We ran PBEsol ΔSCF on r2SCAN+rVV10 geometries on a surface Hf atom (bonded to 3 O and 4 F, and to As of the adsorbate; 2.1 Å below the adsorbate-free surface's top heavy atom) beside intact adsorbed AsH3 on fluorinated monoclinic HfO2(-111), with 18.3 F per nm² (coverage 0.76 per nm²) (remark: its lab check passed, but had no case like this; the surface is metastable, as it has a lower form; its calibration, in a metal, may not carry over; a bond of the surface opens; less sure for a transition metal in a compound) and found that its Hf 4f7/2 BE (vs. E_vac of the adsorbate-free surface, one-point calibration to experiment) is 24.16 eV.